| Crystal | System | Method | Remark | Shortest W–W bond [angstrom] | d_max(W–W) [angstrom] | W–Mo(ads) bond length [angstrom] | W–Cl(ads) bond length [angstrom] |
|---|---|---|---|---|---|---|---|
| clean W(110) | surface W atom (bonded to 10 W, and to Mo and Cl of the adsorbate; level with the adsorbate-free surface's top heavy atom; one of 2 alike) beside the adsorbed product of the step MoOCl4 → MoOCl3* + Cl*, coverage 0.88 per nm² | r2SCAN+rVV10 | not fully relaxed in its magnetic state; the product may have lower forms | 2.66 | 3.16 | 2.47 | 2.60 |